reaction Ru(CH2CHCH2)2(cod)* + O* → Ru(CH2CHCH2)(CH2CCH2)(cod)* + OH* on Ru(0001), cod: 1,5-cyclooctadiene by harmonic transition-state theory on optB88-vdW//rev-vdW-DF2 (remark: the same calculation in rev-vdW-DF2 missed its lab check on barriers; a bond is so stretched that an adsorbate may be little more than its pieces) -> log10(k_rev/s⁻¹) at 300 °C, per site at unit coverages -8.8
bare MgO(100), surface Mg atom (bonded to 5 O, and to N of the adsorbate; 0.1 Å above the adsorbate-free surface's top heavy atom) beside intact adsorbed NH3, coverage 0.71 per nm² by PBEsol ΔSCF on r2SCAN+rVV10 geometries -> Mg 2p3/2 relative binding energy (substrate line set to zero) 0.41 eV